YPt3P (P4mm, no. 99) / PBEsol+SOC (remark: doubtful: it includes the strain energy of another functional's geometry) / energy of formation -1.01 eV/atom